When ordered Ba0.25Sr0.75MoO3 (P4/nmm) is calculated with r2SCAN+U, the electron eff. mass (ab plane) is 3.2 m0 and the effective mass of electrons along the crystallographic c axis is 10 m0.
We ran r²SCAN on CaRu(PO4)2 (C2/m) and found that its conduction-band effective mass along a is 7.0 m0 and its m_e* along b is 15 m0.
When P2O3 (P21/c) is calculated with r2SCAN+rVV10, the effective electron mass at 19° to the a direction is 1.6 m0, the electron effective mass at 19° from the normal to the ab plane is 2.3 m0 and the m_e* along b is 3.4 m0.
When RbAgSe (P-6m2) is calculated with r2SCAN+rVV10, the electron eff. mass (ab plane) is 0.076 m0 and the effective mass of electrons along the crystallographic c axis is 0.43 m0.
We ran r2SCAN+rVV10 on Cs3Bi2UTe6 (C2/m) and found that its effective electron mass at 2° to the a direction is 0.38 m0, its m_e* along b is 0.43 m0 and its electron effective mass at 2° from the normal to the ab plane is 9.7 m0.
We ran r²SCAN on YAcF6 (P42/m) and found that its electron eff. mass (ab plane) is 0.59 m0 and its effective mass of electrons along the crystallographic c axis is 0.70 m0.
We ran r2SCAN+rVV10 on C8H16CuN2O5 (Pmmn) and found that its m_e* along b is 13 m0.
When RbCdPO4 (P21/m) is calculated with r²SCAN, the effective electron mass at 2° to the a direction is 0.42 m0, the m_e* along b is 0.46 m0 and the electron effective mass at 2° from the normal to the ab plane is 0.75 m0.
When Cs3Ta2S11 (P21/c) is calculated with r2SCAN+rVV10, the effective electron mass at 2° to the a direction is 4.0 m0, the m_e* along b is 7.3 m0 and the electron effective mass at 2° from the normal to the ab plane is 49 m0.
When C18H22Cl4N10O3Re2 (C2/m) is calculated with r2SCAN+rVV10, the electron effective mass along a direction 20° from [101] is 16 m0 and the m_e* along b is 47 m0.
When OsCl2F3 (P-1) is calculated with r2SCAN+rVV10, the electron effective mass m_e* (5° off the b-axis) is 35 m0.
We ran r2SCAN+U on V(PO4)F (P-1) and found that its effective electron mass at 8° to the a direction is 1.5 m0, its effective electron mass at 21° to the b* axis is 5.1 m0 and its electron effective mass along a direction 14° from [01−1] is 9.3 m0.
We ran r²SCAN on TlFeNpO6 (P-31c) and found that its electron eff. mass (ab plane) is 1.5 m0 and its effective mass of electrons along the crystallographic c axis is 1.4 m0.
We ran r2SCAN+rVV10 on K2AgPu2S6 (C2/m) and found that its m_e* along b is 1.0 m0 and its conduction-band effective mass along a is 3.8 m0.
We ran r2SCAN+rVV10 on C11H14O2S (P21) and found that its m_e* along b is 1.4 m0, its effective electron mass at 9° to the a direction is 1.6 m0 and its electron effective mass at 9° from the normal to the ab plane is 4.0 m0.
When YAl6Si18O2N30 (P1) is calculated with r²SCAN, the effective mass of electrons along the crystallographic c axis is 35 m0.